Calculated properties

clean (111) surface of aluminum, band of the antisymmetric Ru-C stretch of C bonded to O and Ru (mixed with the skeletal bend at C bonded to three C and Ru; 2 modes per cell) at the reacting site after the step Ru(dmbd)(CO)3 → Ru(dmbd)(CO)2* + CO* (dmbd = 2,3-dimethylbutadiene), 1.1 nm² supercell; rev-vdW-DF2 (remark: not checked against measurements; the product may have lower forms); integrated IR absorption intensity per cell, polarised along the surface normal: 5.7 km/mol
beta-Ga₂O₃ in C2/m, Va_O–Li_Ga pair, Ga site with 6 O neighbours at a mean 2.00 Å and O site with 3 Ga neighbours at a mean 1.87 Å, magnetic moment 1 μ_B at q = -1 and 0 μ_B at q = -2, metastable configuration at q = -1; HISS (remark: one charge is never the lowest (negative U); this method missed its lab check); transition level ε(2−/−) measured from the VBM: 3.26 eV; transition level ε(2−/−) measured down from the CBM: 2.13 eV
amorphous Ga-Zn mixed oxide with a molar Ga-to-Zn ratio of 1:5, O atom (bonded to 1 Ga and 3 Zn; 1.71 Å from the defect) at an O vacancy holding two H (charge +2; as one H on metal and a hydroxyl; the missing O was bonded to 4 Zn; nearest metals Zn at 1.9 Å, Zn at 2.0 Å, Zn at 2.4 Å, Zn at 2.7 Å and Zn at 3.5 Å); HSE06 on r²SCAN geometries (remark: such values missed their lab check; a learned potential made the glass); nuclear quadrupole coupling constant C_Q of ¹⁷O: -3.49 MHz
Si in Fd3̄m, Te on Si's site at the perfect screw dislocation, Burgers vector 1/2⟨110⟩, line along ⟨110⟩, core structure: glide set, reconstructed with a double period, one defect per 15.4 Å of line; r2SCAN (remark: this method missed its lab check); Eb to the dislocation (Eb > 0 attractive), EF − E_VBM = 0.21 eV: 0.73 eV; Eb to the dislocation (Eb > 0 attractive), EF − E_VBM = 0.57 eV: 1.18 eV
w-AlN, Ru_Al center, charge +2, spin 1/2, about Cs symmetry, nucleus: Al with 4 N at 1.87 to 1.96 Å, 3.2 Å from the atom with the most spin; r²SCAN on HSE06 geometries; e²qQ/h of ²⁷Al: 6.65 MHz; spin density integrated over the atom's Voronoi cell: 0.008 electrons
wurtzite GaN in P6₃mc, Mg_Ga–Mg_Ga pair, lowest-energy structure taken separately for each charge; DD-r²SCAN (remark: the pair may not be bound; not checked against measurements); trace of the relaxation volume tensor for q = -2, EF at the VBM: 6.7 Å^3; trace of the relaxation volume tensor for q = -2, EF at the CBM: -5.4 Å^3; sensitivity of the defect formation energy to biaxial tensile strain in the (001) plane, charge state -2, electron chemical potential at the VBM: -107 meV/%; strain derivative of the defect formation energy for uniaxial stress along [100] (tensile strain positive), charge state -2, EF at the VBM, minimum over defect orientations: -37 meV/%; upper limit over orientations of the formation energy vs. tensile strain slope, uniaxial stress along [100], charge -2, Fermi energy at the valence band edge: -34 meV/%
reaction SiH3Cl* → SiH3* + Cl* on Si-terminated CoSi2(111) precovered with 2.7 Me-amd per nm², 1.49 nm² cell, Me-amd: N,N'-dimethylacetamidinate; r²SCAN+rVV10//rev-vdW-DF2 (remark: the same calculation in rev-vdW-DF2 missed its lab check on clean surfaces' barriers; the layer has a lower arrangement that the search missed; the saddle is mainly another motion than the bond's breaking; the clean surface's cell may differ in width; it binds differently on the clean surface); transition-state destabilisation relative to the clean surface, both energies referenced to the gas (positive = less stable): -0.29 eV
NbOI₂-type monolayer of NbOFCl (F above, Cl below), homogeneous polarization reversal with the lattice held fixed; PBEsol (remark: not checked against measurements); polarisation switching barrier: 5.85 meV per 8-atom cell
Si–Ge oxidation by Br₂(aq) in SiGe modeled as the SiH₂(GeH₃)-GeH₃ cluster, etchant conc. 1 M, single-step oxidation, 3 added explicit H₂O; PBE0-D3(BJ)/SMD//B3LYP-D4 (remark: this method missed its lab check; the change with temperature is unreliable; ωB97M-V's barriers for Ge and SiGe are far above those from measured etch rates); common logarithm of the transition-state theory (TST) rate per bond per second in 1 molar etchant at 80 °C: 0.7
reaction Ru(C2H5)Cp(CO)2* → Ru(C2H5)(CO)2* + (Cp)* on Ru(0001) precovered with 3.1 C2H5 per nm², 1.59 nm² surface supercell; harmonic transition-state theory on optB88-vdW//rev-vdW-DF2 (remark: the same calculation in rev-vdW-DF2 missed its lab check on clean surfaces' barriers; the barrier may be too high, as the path starts above the reactants' lowest state; the path may rise further; only an estimate, as no saddle converged; may be too fast, as any rise to the separated fragments isn't counted); log10(k1/s⁻¹), forward step, T = 200 °C: 6.4; log10(k1/s⁻¹), forward step, T = 300 °C: 7.7; log10(k1/s⁻¹), forward step, T = 400 °C: 8.5
formation of SiF₃(OP(O)(OH)₂) and SiH₃(CH₃) from SiF₃(CH₂SiH₃) and H₃PO₄ in water, undissociated species, c = 1 mol/L, pure H2O as implicit solvent only; ωB97M-V/SMD//B3LYP-D4 (remark: checked against only a few measurements); Gibbs free energy of reaction at 25 °C: -57.2 kJ mol⁻¹; reaction electronic energy: -59.3 kJ mol⁻¹
reaction CoH(tmeda)Cl* → Co(tmeda)Cl* + H* on Co(0001), tmeda: tetramethylethylenediamine; harmonic transition-state theory on r²SCAN+rVV10//rev-vdW-DF2 (remark: the same calculation in rev-vdW-DF2 missed its lab check on barriers; a pose with a barely broken bond is lower; only an estimate, as no saddle converged); log10 of the site-normalized backward rate constant in s⁻¹ at unit coverages, 300 °C: 9.9
MoP in P6̄m2, Mnᵢ migration; RPBE on r²SCAN geometries (remark: not checked against measurements); migration energy along [001]: 1.16 eV; activation energy for migration in three dimensions: 2.28 eV; highest saddle-point energy along the Mn diffusion path relative to bulk Mn: 4.91 eV
amorphous In-Zn mixed oxide with a molar In-to-Zn ratio of 1:5, Zn atom (with a share of the trapped electrons; neighbours O at 1.96 and 2.02 Å; H at 1.76 Å; nearest metal Zn at 2.51 Å; 1.71 Å from the defect) at an O vacancy with one H 2.7 Å away (charge -1; as H on metal; the missing O was bonded to 4 Zn; the metals nearest to the vacant site are Zn at 1.6 Å, Zn at 1.7 Å, Zn at 1.7 Å, Zn at 2.8 Å and Zn at 3.1 Å); LAK ΔSCF on r²SCAN geometries (remark: not checked against measurements; a learned potential made the glass; metals trap two of the electrons, and in HSE06 such forms are almost never as stable as charge +1; without the cell's charged background, about 0.2 eV higher per unit of positive charge); Zn 2p core-level shift (CLS) from the mean Zn binding energy in the pristine film: 0.40 eV
amorphous In-Ga mixed oxide with a molar In-to-Ga ratio of 1:2, O atom (bonded to 1 In and 3 Ga; to 1 In and 2 Ga without the defect; 2.50 Å from the defect) at an O vacancy holding one H (charge +1; as H on metal; the missing O was bonded to 3 Ga; nearest metals Ga at 1.7 Å, Ga at 1.9 Å, Ga at 2.2 Å, In at 3.2 Å and Ga at 3.7 Å); r2SCAN (remark: not checked against measurements; a learned potential made the glass; includes a lasting rearrangement of the glass; without the cell's charged background, about 0.2 eV higher per unit of positive charge; with the core hole its sign may differ); initial-state ΔBE(O 1s) vs. the O mean in the defect-free film: 0.07 eV; initial-state oxygen 1s core-electron binding energy minus that of the same atom without the defect: -0.14 eV
bare GaAs(110) following chlorine adsorption, 11.8 × 10¹⁴ cm⁻² Cl added, removal of one surface atom as AsCl3(g), surface unit cell of 1.35 nm²; rev-vdW-DF2//r²SCAN+rVV10 (remark: not checked against measurements; a rebuilt layer, which a real surface needn't reach; an upper bound); ΔE_removal at the most favorable site found, with any ligands drawn from the surface: 2.53 eV
clean cubic TaN(100) in a distorted geometry, surface Ta atom (bonded to 5 N, and to N of the adsorbate; 0.6 Å below the adsorbate-free surface's top heavy atom; one of 2 alike) beside intact adsorbed N2H4, coverage = 0.65/nm2; r²SCAN+rVV10 (remark: the thin slab distorts; the surface is metastable, as it has a lower form); shortest Ta–N bond: 2.20 angstrom; longest Ta-N bond distance: 2.35 angstrom; bond length between surface Ta and adsorbate N: 2.36 angstrom
amorphous Ga-Zn mixed oxide with a molar Ga-to-Zn ratio of 1:1, O atom (neighbours Ga at 1.79 Å (which has 4 O), Ga at 1.81 Å (5 O), Zn at 2.03 Å (4 O)), quenched structure 3, no defects, broadening of 1 eV, energy axis shifted so the ZnO peak matches experiment; r²SCAN with a full core hole (remark: not checked against measurements; a learned potential made the glass); cross section at the 1st of 2 maxima in the O K-edge NEXAFS spectrum: 1.10 Mb; absolute height of the 2nd of 2 peaks in the oxygen K-edge absorption spectrum: 0.59 Mb
HfZrO4 in Pc, Al on Zr's site next to Sc on Hf's site, polar orthorhombic phase, Hf and Zr in alternate (001) planes, charge -1, spin 1/2, about C1 symmetry, nucleus: Al with 6 O at 1.92 to 2.00 Å, part of the defect, 1.94 Å from the atom with the most spin; r²SCAN on HSE06 geometries (remark: this charge is never the stable one; the isotropic part lacks core polarization); ²⁷Al isotropic hyperfine coupling constant: -25.2 MHz; b(²⁷Al) = (A∥ − A_iso)/2: 0.84 MHz
amorphous In-Ga-Zn oxide (In:Ga:Zn = 5:1:6), Zn atom (neighbours O at 1.92, 2.00 and 2.01 Å; H at 1.56 Å; nearest metal In at 2.89 Å; 1.56 Å from the defect) at interstitial H (charge -1; as H on metal; nearest metals Zn at 1.6 Å, In at 2.0 Å, Zn at 2.4 Å, Zn at 2.6 Å and Zn at 3.2 Å); r²SCAN ΔSCF (remark: not checked against measurements; a learned potential made the glass; usually not the lowest form at this charge; includes a lasting rearrangement of the glass; without the cell's charged background, about 0.2 eV higher per unit of positive charge); Zn 2p core-level shift (CLS) from the mean Zn binding energy in the pristine film: 0.33 eV
BN in F4̄3m, Ti_B center, charge 0, spin 1/2, about D2d symmetry, nucleus: B with 4 N at 1.56 Å, 3.62 Å from the atom with the most spin, mean of 2 alike; HSE06 (remark: in a test radical the isotropic part was over 25% off the all-electron value); smallest-magnitude principal value of the ¹¹B hyperfine tensor: -0.49 MHz; intermediate-magnitude principal value of A(¹¹B): -0.52 MHz; largest-magnitude principal value of A(¹¹B): 1.02 MHz; core spin-polarisation contribution to the ¹¹B Fermi contact term: 0.00 MHz
CH₃CH₂OH* → CH₂CH₂OH* + H* on Mo(110) precovered with 2.9 (CH₃)₃CN/nm², 1.75 nm² surface supercell; r²SCAN+rVV10//rev-vdW-DF2 (remark: the same calculation in rev-vdW-DF2 missed its lab check on clean surfaces' barriers; the clean surface's cell may differ in width); transition-state destabilisation relative to the clean surface, both energies referenced to the gas (positive = less stable): 0.69 eV
non-polar orthorhombic (Pbcn) HfO2 with Mg on 3.12% of the cation sites and Ta on 6.25% of the cation sites, stress-free, one quasi-random Hf29Ta2MgO64 cell; r²SCAN+rVV10 (remark: not checked against measurements); ΔE relative to the polar Pca2_1 phase: 51.8 meV per formula unit
zincite (ZnO), Liᵢ–N_O pair, charge +1, spin 1/2, about Cs symmetry, nucleus: O with 4 Zn at 1.93 to 2.00 Å, 3.14 Å from the atom with the most spin; r²SCAN on HSE06 geometries; oxygen-17 quadrupole coupling constant (QCC): 0.44 MHz; spin density integrated over the atom's Voronoi cell: 0.048 electrons
polar o-phase of Hf₀.₅Zr₀.₅O₂ (Pca2₁), lattice-matched to the polar phase's (011) plane under +3% biaxial strain, own minimum-energy orientation, cation disorder from a single Hf₁₆Zr₁₆O₆₄ SQS; HSE06 on r²SCAN+rVV10 geometries (remark: not checked against measurements); theoretical electronic band gap: 5.68 eV
Bi_4 cluster on uncovered β-Mo₂N(001), lowest-energy structure lying parallel to the surface; PBEsol; r_min(Bi-Bi) within the cluster: 3.15 angstrom; shortest bond length to surface N: 2.61 angstrom; Q_Bader of the cluster: -0.38 e; net Hirshfeld spin moment of the cluster: 0.0 Bohr magnetons; cluster adhesion energy referenced to the unrelaxed gas-phase cluster in its supported shape (positive means bound): 12.08 eV
rhombohedral LaAlO₃, Va_O center, net magnetization 0 μB (q = +2), 1 μB (q = +1); HSE06 (remark: such values missed their lab check); reorganisation energy λ for q = +2, starting at the q = +1 equilibrium geometry: 1.20 eV; Huang–Rhys factor on the q = +2 potential energy surface, starting from the q = +1 structure: 35; effective harmonic phonon energy of the q = +2 potential energy curve in the +2/+1 configuration coordinate diagram: 28 meV; reorganisation energy λ for q = +1, starting at the q = +2 equilibrium geometry: 1.24 eV; Huang–Rhys factor on the q = +1 potential energy surface, starting from the q = +2 structure: 35; effective harmonic phonon energy of the q = +1 potential energy curve in the +2/+1 configuration coordinate diagram: 29 meV
reaction RuCp2* → Ru(cyclo[CCHCHCHCH])(Cp)* + H* on Al-terminated RuAl(100) precovered with 6.2 CH3 per nm², 1.61 nm² surface supercell; r²SCAN+rVV10//rev-vdW-DF2 (remark: the same calculation in rev-vdW-DF2 missed its lab check on clean surfaces' barriers); intrinsic activation energy of the surface step, from the adsorbed reactant: 1.53 eV; apparent activation barrier, referenced to the gas-phase reactant: 0.71 eV; transition-state destabilisation relative to the clean surface, both energies referenced to the gas (positive = less stable): 0.27 eV
gaseous SbO(OH), name: hydroxooxoantimony; binary-encounter-Bethe (BEB) theory on Hartree-Fock orbitals with an ωB97M-V threshold (remark: this method missed its lab check); maximum total electron-impact ionization cross section: 7.13 Å²
antipolar orthorhombic (Pbca) Hf0.5Zr0.5O2 with Sc on 12.5% of the cation sites and compensating vacancies on 3.12% of the O sites, clamped to the polar phase's (111) plane at +2% biaxial strain, in its own lowest orientation, one quasi-random Hf14Zr14Sc4O62 cell; HSE06 on r²SCAN+rVV10 geometries (remark: not checked against measurements; the polar phase is strongly distorted); relative energy with respect to the ferroelectric Pca2_1 film: -2.3 meV per formula unit
gas-phase dissociation Cu(dmae)2⁺ → Cu(dmae) + dmae⁺ (rearranged), dmae: 2-dimethylaminoethoxo; ωB97M-V//ωB97X-D3(BJ) (remark: not checked against measurements); energy change on dissociation at 0 K: 1.55 eV
regular-density glassy SiO₂ (structure created by bond switching), reaction Si-O + HCl → Si-Cl + H-O of one molecule with one Si-O bond, for one representative 1.61 Å Si–O bond, attacked Si coordinated by 4 O, leaving O by 2 Si, Si–O–Si angle 146°; r²SCAN+rVV10 (remark: this method missed its lab check on reaction energies; the glass is a bond-switching model; the attacked bond doesn't fully break); reaction energy relative to the gas-phase molecule and the pristine glass (negative = exothermic): 1.16 eV